DFT results

K2GeAs2 (Ibam, orthorhombic) / HSE06 / theoretical direct band gap 1.72 eV / mass density 3.20 g/cc / decomposition energy (negative if stable) -33 meV/atom
Na2Zn2Se3 (C2/c) / HSE06 / theoretical direct band gap 2.55 eV / theoretical band gap with SOC 2.47 eV / mass density 4.14 g/cc / decomposition energy (negative if stable) 1 meV/atom
GeSe2 (Fd-3m) / HSE06 / theoretical direct band gap 0.43 eV; vs expt.: GeSe2 (P21/c): band gap = 2.5 eV (crystalline)
GaGeBr (Cmcm, orthorhombic) / HSEsol / theoretical direct band gap 0.94 eV / mass density 4.51 g/cc / decomposition energy (negative if stable) -7 meV/atom